{"formula": "hcp Ru", "sg": "P63/mmc, hexagonal", "xc": "r²SCAN", "incompressibility [GPa]": 340, "observed": "bulk modulus = 320.8 GPa (hcp)"}
{"formula": "Ni2ScB2C(210)", "sg": "P4/mmm, tetragonal", "case": "no spin", "xc": "r²SCAN", "specific surface energy [J m-2]": 0.53}
{"formula": "Se8S", "sg": "P2/c, monoclinic", "case": "temperature: 600, bands: hse06, carriers: electrons, doping: 19", "xc": "phonons at Γ and the response to a field (r²SCAN+rVV10)", "static dielectric constant ε_s (AMSET input)": 8.9, "polar phonon effective energy ħω_eff [meV]": 16}
{"formula": "PtLu2Te2", "sg": "R-3m, rhombohedral", "xc": "r²SCAN+rVV10", "incompressibility [GPa]": 32}
{"formula": "Cr4NiTe4", "sg": "P-43m, cubic", "xc": "r²SCAN", "volume [Å^3/atom]": 22.0}
{"formula": "Na2Li2NbO4", "sg": "I4/mmm", "xc": "r²SCAN", "formation enthalpy [eV/atom]": -2.09}
{"formula": "CaO", "sg": "Fm-3m, cubic", "case": "temperature: 300, grain: 20", "xc": "Boltzmann equation in PET-MAD, on a structure that the potential relaxed and DFT didn't", "off-diagonal share of the lattice thermal conductivity at room temperature in an MLIP-based BTE calculation [%]": 0.56, "four-phonon scattering fraction for heat-carrying phonons at room temperature (BTE, MLIP) [%]": 10.0, "thermal-conductivity-weighted median phonon mean free path at room temperature from the BTE with a machine-learning interatomic potential [nm]": 31.5, "lattice contribution to the a-axis thermal conductivity at room temperature (MLFF + BTE) [W m⁻¹ K⁻¹]": 27.21, "lattice thermal conductivity along the b axis at room temperature from the Boltzmann transport equation with a machine-learning potential [W m⁻¹ K⁻¹]": 27.21, "κ_ph ∥ c (300 K, BTE, ML potential) [W m⁻¹ K⁻¹]": 27.21, "observed": "CaO (rock salt, Fm-3m): thermal conductivity = 29 W/(m K) (293 K)"}
{"formula": "Ba2CrOsO6", "sg": "Fm-3m", "case": "(110) surface", "xc": "r²SCAN", "specific surface energy [J m-2]": 1.41}